Calculated properties

crystal; case; method; remark; result
Ru(0001) slab carrying a complete H adlayer in the fcc hollows; reaction Hf(NEtMe)4 → Hf(NEtMe)3* + NEtMe* (Hf(NEtMe)4 = tetrakis(ethylmethylamido)hafnium), supercell area 1.01 nm², p_gas = 10 Pa; transition-state theory on r²SCAN+rVV10; "this method missed its lab check on sticking probabilities; a lower path may exist; another reaction may be faster; crowded by its periodic images; the product can fall back, so it assumes a further step that takes 1 s; with estimated vibrations"; "log10 of the net turnover frequency in s⁻¹ at 150 °C, neglecting competing reactions -7.9; log10 of the net turnover frequency in s⁻¹ at 250 °C, neglecting competing reactions -9.5; log10 of the net turnover frequency in s⁻¹ at 350 °C, neglecting competing reactions -10.6; log10 of the net turnover frequency in s⁻¹ at 450 °C, neglecting competing reactions -11.4"
θ-TaN(0001) with every next-layer N site taken by NH; reaction N-H* + SiMe3(NMe2) → N-SiMe3* + HNMe2 (SiMe3(NMe2) = (dimethylamino)trimethylsilane), in-plane cell area 0.89 nm²; r²SCAN+rVV10; a structure isn't fully relaxed; "H–N separation at the saddle point for the bond that forms 1.02 Å; Si–N separation at the saddle point for the bond that forms 1.94 Å; d_TS(N–H) of the bond cleaved in the reaction 2.73 Å; d_TS(Si–N) of the bond cleaved in the reaction 2.44 Å; minimum possible magnitude of the transition state's imaginary frequency 159 1/cm; ZPE(TS) − ZPE(separated reactants) 0.17 eV"
a-Si3N4 slab terminated by NH2 (4.3 nm⁻²) and NH (4.3 nm⁻²); "reaction N-H* + Hf(NMe2)4 → N-Hf(NMe2)3* + HNMe2 (Hf(NMe2)4 = tetrakis(dimethylamido)hafnium) at a full inhibitor layer of 1,2-ethanedithiol (bound by ethanedithiol + NH2* → C2H5S2* + NH3; 3.4 per nm²), in-plane cell area 1.16 nm²"; ωB97M-V//r²SCAN+rVV10; "not checked against measurements; its edge-sharing tetrahedra may be unusually reactive; one patch of a glass that a learned potential made; the reference layer relaxed to a lower form; the slab has a lower form"; reaction energy to the adsorbed products, relative to the separated reactants 0.55 eV
Co native oxide surface model: wurtzite CoO(0001), 5.7 OH/nm², all bridging; (1,3-cyclohexadiene)(p-cymene)ruthenium adsorbed, in-plane cell area 1.40 nm²; r²SCAN+rVV10; -; "supercell dipole moment change due to adsorption, positive when the positive end points to the vacuum 0.45 e Å; zero-point energy (ZPE) contribution to the adsorption energy 0.01 eV; harmonic adsorption entropy at 250 °C and 1 bar -207 J/(mol K)"
clean Mo(110) surface; "reaction C5H9O* + H2 → C5H10O + H* at a full inhibitor layer of pivalic acid (bound by tBuCOOH → C5H9O* + O* + ½ H2; 2.6 per nm²), supercell area 1.54 nm², p_gas = 10 Pa"; transition-state theory on rev-vdW-DF2//r²SCAN+rVV10; r2SCAN+rVV10 missed its lab check on layers' densities and losses; "Arrhenius activation energy for desorption of the gaseous product at 250 °C 2.12 eV; lg(k_des/s⁻¹) for gaseous product desorption, T = 250 °C -1.3"
clean Cu(111) surface; "reaction [C2H4S2]H* + Ru(EtCp)2 → [C2H4S2]Ru(EtCp)* + EtCpH (Ru(EtCp)2 = bis(ethylcyclopentadienyl)ruthenium) at a full inhibitor layer of 1,2-ethanedithiol (bound by ethanedithiol → C2H5S2* + ½ H2; 6.1 per nm²), less one molecule per cell,, in-plane cell area 1.48 nm²"; r²SCAN+rVV10; "not checked against measurements; a higher saddle may lie on the way; an unconfirmed saddle; the reference layer relaxed to a lower form"; "transition-state energy relative to the separated reactants 0.62 eV; barrier height measured from the adsorbed state 1.45 eV"
bare TiN(100); "reaction [C2H5S]* + Ru(tmm)(CO)3 → [C2H5S]Ru(tmm)(CO)2* + CO (Ru(tmm)(CO)3 = tricarbonyl(trimethylenemethane)ruthenium) at a full inhibitor layer of diethyl sulfide (bound by Et2S → C2H5S* + C2H5*; 2.2 per nm²), 1.78 nm² cell"; r²SCAN+rVV10; an unconfirmed saddle; "Bader partial charge on the reacting S atom in the transition-state structure -0.50 e; Bader partial charge on the reacting Ru atom in the transition-state structure 0.88 e; Bader partial charge on the reacting C atom in the transition-state structure 1.03 e"
amorphous Ta2O5 surface with an OH density of 4.7 nm⁻²; reaction Mo(MeCp)(CO)2(NO) → Mo(MeCp)(CO)(NO)* + CO (Mo(MeCp)(CO)2(NO) = dicarbonyl(methylcyclopentadienyl)(nitrosyl)molybdenum), supercell area 1.27 nm², p_gas = 10 Pa; transition-state theory on HSE06-D3(BJ)//r²SCAN+rVV10; "r2SCAN+rVV10 missed its lab check on sticking probabilities; one patch of a glass that a learned potential made; other bonds change too; the slab has a lower form; with estimated vibrations"; "log10 of the net turnover frequency in s⁻¹ at 150 °C, neglecting competing reactions -6.0; log10 of the net turnover frequency in s⁻¹ at 250 °C, neglecting competing reactions -3.6; log10 of the net turnover frequency in s⁻¹ at 350 °C, neglecting competing reactions -3.4; log10 of the net turnover frequency in s⁻¹ at 450 °C, neglecting competing reactions -3.3"
non-crystalline RuO2 skin on Ru(0001) carrying 3.8 OH groups per nm² (native oxide of ruthenium, modelled); "reaction [C4H9S]* + Hf(NMe2)4 → NMe2* + [C4H9S]Hf(NMe2)3 (Hf(NMe2)4 = tetrakis(dimethylamido)hafnium) at a full inhibitor layer of butanethiol (bound by BuSH + OH* → C4H9S* + H2O; 3.8 per nm²), less one molecule per cell,, in-plane cell area 1.57 nm²"; rev-vdW-DF2//r²SCAN+rVV10; "not checked against measurements; from a constrained structure, not a true saddle; its electronic state is in doubt; one patch of a glass that a learned potential made; the reference layer relaxed to a lower form; the true top may be higher"; transition-state energy relative to the separated reactants -0.69 eV
amorphous HfO2 surface with an OH density of 6.7 nm⁻²; "reaction O-H* + HfCl4 → O-HfCl3* + HCl at a full inhibitor layer of 1,2-ethanedithiol (bound by ethanedithiol + OH* → C2H5S2* + H2O; 3.3 per nm²), supercell area 1.19 nm², p_gas = 10 Pa"; transition-state theory on r²SCAN+rVV10; "not checked against measurements; an unconfirmed saddle; one patch of a glass that a learned potential made; the separated products may be too high; with estimated vibrations"; "log10 of the net turnover frequency in s⁻¹ at 150 °C, neglecting competing reactions -1.9; log10 of the net turnover frequency in s⁻¹ at 250 °C, neglecting competing reactions -1.7; log10 of the net turnover frequency in s⁻¹ at 350 °C, neglecting competing reactions -1.6"
clean W(110) surface; "MoO2Cl2 adsorbed on a full inhibitor layer of aniline (bound by aniline → C6H6N* + ½ H2; 2.7 per nm²), supercell area 1.48 nm², p_gas = 10 Pa"; transition-state theory on optB88-vdW//r²SCAN+rVV10; "not checked against measurements; with estimated vibrations"; log10(θ) at adsorption-desorption equilibrium for the intact molecule, 400 °C, reactions ignored 0.0
methylated amorphous SiO2 (a model of SiOCH), with 2.8 Si-CH3 and 1.4 OH per nm²; bis(hexafluoroacetylacetonato)copper adsorbed, 2.90 nm² cell; transition-state theory on ωB97M-V//r²SCAN+rVV10; "not checked against measurements; one patch of a glass that a learned potential made; the slab may have a lower form"; "Arrhenius activation energy of molecular desorption at 250 °C 1.23 eV; log10 of the molecular desorption rate constant in s⁻¹ at 150 °C 4.1; log10 of the molecular desorption rate constant in s⁻¹ at 250 °C 7.0; log10 of the molecular desorption rate constant in s⁻¹ at 350 °C 8.9; log10 of the molecular desorption rate constant in s⁻¹ at 450 °C 10.2"
model native oxide of W: a-WO3, 4.1 OH nm⁻²; "reaction O-H* + HfCl4 → O-HfCl3* + HCl at a full inhibitor layer of 3-hexyne (bound by hexyne + H* → C6H11*; 2.7 per nm²), supercell area 1.46 nm², p_gas = 10 Pa"; transition-state theory on rev-vdW-DF2//r²SCAN+rVV10; "not checked against measurements; from a constrained structure, not a true saddle; one patch of a glass that a learned potential made; the products lie above the transition state; the separated products may be too high; with estimated vibrations"; "log10 of the net turnover frequency in s⁻¹ at 150 °C, neglecting competing reactions -9.5; log10 of the net turnover frequency in s⁻¹ at 250 °C, neglecting competing reactions -7.8; log10 of the net turnover frequency in s⁻¹ at 350 °C, neglecting competing reactions -6.7"
amorphous Al2O3 with 7.2 OH per nm², carrying the product of O-H* + Ru(EtCp)(dmpd) → O-Ru(EtCp)* + Hdmpd; reaction Ru(EtCp)* + H2 → RuH* + EtCpH, 1.11 nm² cell; rev-vdW-DF2//r²SCAN+rVV10; "not checked against measurements; one patch of a glass that a learned potential made; the reference surface relaxed to a lower form; the slab has a lower form"; "ΔE_rxn (separated reactants → separated products) 3.75 eV; ΔE_rxn (separated reactants → separated products, surface annealed) 3.49 eV"
clean Pt(111) surface; "reaction Hf(NMe2)4 → C8H23HfN4* + H* (by C-H scission; Hf(NMe2)4 = tetrakis(dimethylamido)hafnium) at a full inhibitor layer of pyridine (bound by pyridine → C5H4N* + ½ H2; 4.2 per nm²), less one molecule per cell,, supercell area 1.67 nm², p_gas = 10 Pa"; transition-state theory on r²SCAN+rVV10; "not checked against measurements; assumes that the H is carried off; with estimated vibrations"; "log10 of the net turnover frequency in s⁻¹ at 150 °C, neglecting competing reactions -5.0; log10 of the net turnover frequency in s⁻¹ at 250 °C, neglecting competing reactions -5.2; log10 of the net turnover frequency in s⁻¹ at 350 °C, neglecting competing reactions -5.3"
hydroxylated monoclinic ZrO2(-111), with 4.5 bridging OH per nm²; bis(acetylacetonato)dicarbonylruthenium adsorbed, 1.33 nm² cell; rev-vdW-DF2//r²SCAN+rVV10; "not checked against measurements; crowded by its periodic images; includes a rearrangement of the surface; the adsorbed molecule has a nearly broken bond"; molecular adsorption energy, E(surface + molecule) − E(surface) − E(molecule) -1.64 eV
Si(100)-(2×1), with one OH and one H on each dimer, and every OH on the same side of the row; "reaction Si-H* + Ru(tmm)(CO)3 → Si-Ru(CO)3(tmm·H)* (Ru(tmm)(CO)3 = tricarbonyl(trimethylenemethane)ruthenium) at a full inhibitor layer of (dimethylamino)trimethylsilane (bound by SiMe3(NMe2) + H* → SiC3H9* + C2H7N; 3.4 per nm²), less one molecule per cell,, 1.18 nm² cell, gas at 10 Pa"; transition-state theory on HSE06-D3(BJ)//r²SCAN+rVV10; "not checked against measurements; the product can fall back, so it assumes a further step that takes 1 s; with estimated vibrations"; "log10 of the net turnover frequency in s⁻¹ at 150 °C, neglecting competing reactions -28.4; log10 of the net turnover frequency in s⁻¹ at 250 °C, neglecting competing reactions -24.0; log10 of the net turnover frequency in s⁻¹ at 350 °C, neglecting competing reactions -22.4"
Ge(100)-2×1:H, with a single H on every dimer atom; reaction MoCl5 → MoCl4* + Cl*, in-plane cell area 1.28 nm²; r²SCAN+rVV10; "this method missed its lab check on barriers; a lower path may exist; an electron probably moves on adsorption"; barrier height measured from the adsorbed state 1.05 eV
pristine C54-TiSi2(001); "reaction Hf(NMe2)4 → C8H23HfN4* + H* (by C-H scission; Hf(NMe2)4 = tetrakis(dimethylamido)hafnium) at a full inhibitor layer of butanal (bound by butanal → C4H7O* + H*; 3.8 per nm²), supercell area 1.57 nm², p_gas = 10 Pa"; transition-state theory on rev-vdW-DF2//r²SCAN+rVV10; "not checked against measurements; a product has no bond to the surface, and might desorb; an unconfirmed saddle; assumes that the H is carried off; the inhibitors move aside, over an unknown barrier; the slab has a lower form; with estimated vibrations"; "log10 of the net turnover frequency in s⁻¹ at 150 °C, neglecting competing reactions -8.8; log10 of the net turnover frequency in s⁻¹ at 250 °C, neglecting competing reactions -8.5; log10 of the net turnover frequency in s⁻¹ at 350 °C, neglecting competing reactions -8.3"
4H-SiC(0001), with one H on each top Si atom; reaction Si-H* + Hf(NEtMe)4 → Si-NEtMe* + HfH(NEtMe)3 (Hf(NEtMe)4 = tetrakis(ethylmethylamido)hafnium), 1.56 nm² cell; ωB97M-V//r²SCAN+rVV10; "not checked against measurements; on the hexagonally stacked one of this polytype's two terraces; the gaseous product is hardly bound there"; reaction energy to the adsorbed products, relative to the separated reactants 1.46 eV
clean Co(0001) surface; "tetrakis(dimethylamido)hafnium adsorbed on a full inhibitor layer of butanal (bound by butanal → C4H7O* + ½ H2; 6.1 per nm²), in-plane cell area 1.47 nm²"; r²SCAN+rVV10; not checked against measurements; molecular adsorption energy, E(surface + molecule) − E(surface) − E(molecule) -0.58 eV
Si0.5Ge0.5(100) carrying OH on the Si and H on the Ge of each dimer, alternately on either side of the row; "reaction Ge-H* + MoCl5 → Ge-MoCl4* + HCl at a full inhibitor layer of (dimethylamino)trimethylsilane (bound by SiMe3(NMe2) + H* → SiC3H9* + C2H7N; 3.3 per nm²), supercell area 1.22 nm², p_gas = 10 Pa"; transition-state theory on rev-vdW-DF2//r²SCAN+rVV10; "not checked against measurements; an electron may have moved between the precursor and the surface; from a constrained structure, not a true saddle; one random arrangement of the alloy; with estimated vibrations"; log10 of the forward rate constant from the adsorbed state (s⁻¹) at 400 °C -17.6